Q: What does HSE06 hybrid DFT give for a (100)-oriented tetragonal CaIrNiP<sub>2</sub> surface in I-4m2 (7.9 Å slab)?
A: The calculated energy band gap is 0.00 eV.

Task: estimate the HSE06 hybrid DFT result for a (110)-oriented orthorhombic Fe<sub>5</sub>CoPt<sub>4</sub> surface in Pmmm (6.5 Å slab).
Answer: calculated energy band gap 0.00 eV